With HSE06, we obtain for a Si atom (bonded to 1 H at 1.51 Å, 1 O at 1.67 Å and 2 Si at 2.34 to 2.37 Å; bonded to the added H; 0.5 Å into the Si from the interface) at an O vacancy with added 2 H (charge 0; at the interface) in a stack of HfO2 layer on the (001) surface of silicon (remark: one small model of the interface) a net charge on Si from ground-state IAO population analysis of 0.63 e. With HSE06, we obtain for a Si atom (bonded to 1 F at 1.67 Å and 2 O at 1.70 to 1.86 Å; bonded to the added F; 1.8 Å into the amorphous SiO2 from the interface) at an O vacancy with added 2 F (charge -2; 0.2 Å into the amorphous SiO2 from the interface) in a stack of m-phase HfO2(001) on an amorphous SiO2 layer (remark: one small model of the interface; atoms move off their sites) a net charge on Si from ground-state IAO population analysis of 0.85 e. With HSE06, we obtain for a Si atom (bonded to 2 O at 1.59 Å, 1 N at 1.82 Å and 1 Si at 2.37 Å; 1.3 Å from the defect's centre; 1.1 Å into the amorphous SiO2 from the interface at the N face (000-1) of GaN) at an O vacancy (charge 0; 1.3 Å into the amorphous SiO2 from the interface at the N face (000-1) of GaN) in a stack of SiO2 on the polar faces of GaN (remark: one small model of the interface) a net charge on Si from ground-state IAO population analysis of 1.32 e. With HSE06, we obtain for a Si atom (bonded to 4 O at 1.62 to 1.64 Å; 2.8 Å from the defect's centre; 3.7 Å into the amorphous SiO2 from the other interface) at an O vacancy (charge +2; 5.1 Å into the amorphous SiO2 from the interface) in a stack of SiO2 on Si3N4 (remark: one small model of the interface) a net charge on Si from ground-state IAO population analysis of 1.84 e.